## orthorhombic Ni6GaGe2Sb (Cmcm)
r²SCAN results
bulk modulus B: 161 GPa

## rhombohedral Ti2TaW2C5 (R-3m)
r²SCAN results
bulk modulus B: 327 GPa

## tetragonal CdIn2ZrS6 (I4_1/amd)
r2SCAN+rVV10 results
bulk modulus B: 58 GPa

## cubic Nb6CuTe (Pm-3)
r²SCAN results
bulk modulus B: 175 GPa